Computed values

* Ca2NI (P63/mmc, no. 194), (10-10) plane strained biaxially by +3%: r2SCAN+D3(BJ)-ATM volume 23.4 Å³/atom
* ZrTiNi4Si4 (Cmmm, no. 65): LDA volume 12.7 Å³/atom